Calculated properties

[r2SCAN+rVV10] Sn3SiO8 (Pmmm), +1% biaxial strain in the (010) plane: electron band mass = 0.21 m₀
[PBE] WMoS2Se2 (P-6m2, hexagonal), -1% uniaxial strain along [1-100]: electron band mass = 0.65 m₀
[PBE+D3(BJ)] SiZr2GeO8 (Pmm2, orthorhombic), at 2 GPa: electron band mass = 0.35 m₀
[PBEsol] tantalum niobium vanadium oxide TaNbV2O10 (Pm, monoclinic): electron band mass = 0.81 m₀